In2PAs (P3m1), (0001) in-plane biaxial strain of +2.4%, no out-of-plane cell relaxation | HSE06 | calculated min. direct gap 0.377 eV